Computed values

* monoclinic Lu2CuAl3 in Cm, #8: HSE volume per atom 19.5 Å³ per atom
* SbInSe2Te in Cm: r2SCAN+D3(BJ) volume per atom 28.3 Å³ per atom